Calculated properties

Calculations on trigonal Al$_2$As$_3$Ga (space group P3m1) ([1-100] axis strained uniaxially by -1.6%) with GW (G0W0 from PBE) yield a calculated electronic band gap of 1.70 eV.

With LDA, we obtain for tetragonal CoFeNi$_2$ (space group P4/mmm) a calculated electronic band gap of 0.00 eV.

Calculations on Ga2AlSbAs2 (space group P3m1) (-1% uniaxial strain along [11-20]) with PBEsol yield a calculated electronic band gap of 0.00 eV.

With PBEsol, we obtain for FePt3Ni2 (space group P2/m) (+0.8% biaxial strain in the (001) plane) a calculated electronic band gap of 0.00 eV.

With PBE, we obtain for La2BiAlO6 (space group R-3) a calculated electronic band gap of 2.00 eV.

With PBE+D3(BJ), we obtain for trigonal Ga$_7$InSe$_8$ (space group P3m1) (biaxially strained by -4.5% in the (0001) plane, cell otherwise fixed) a calculated electronic band gap of 1.10 eV.

With rev-vdW-DF2, we obtain for a freestanding sheet of PPb a calculated electronic band gap of 0.57 eV.

Calculations on hexagonal AlBaGaH$_2$O$_3$ (space group P-62c) (keeping the BaAlGaO$_3$F$_2$ lattice) with PBE0@PBE yield a calculated electronic band gap of 4.60 eV.

With GW (G0W0 from PBE), we obtain for rhombohedral Li$_2$O$_6$SbTa (space group R3) a calculated electronic band gap of 4.68 eV.

With HSE06, we obtain for tetragonal strontium zirconium oxide (space group I4/mcm) a calculated electronic band gap of 5.16 eV.

Calculations on hexagonal Mo$_3$Te$_8$W (space group P-6m2) (under biaxial strain of +2.4% in the (0001) plane) with PBE yield a calculated electronic band gap of 0.56 eV.

Experiment gives unstrained SrTiO3 (cubic perovskite, Pm-3m) a band gap of 3.2 eV. Calculations on cubic strontium titanium oxide (space group Pm-3m) ([001] axis strained uniaxially by -0.5%) with B3LYP yield a calculated electronic band gap of 3.58 eV.